DFT results

Q: What does RPBE//rev-vdW-DF2 give for the CH₃CH₂OH* + F* → CH₃CH₂O* + HF* step on the (110) surface of Mo (remark: not checked against measurements)?
A: The reaction energy for separately adsorbed reactants and products is 0.05 eV.

Task: estimate the RPBE//rev-vdW-DF2 result for CH₂CCC* → CHCCC* + H* on Ru(0001) (remark: not checked against measurements).
Answer: reaction energy for separately adsorbed reactants and products 0.00 eV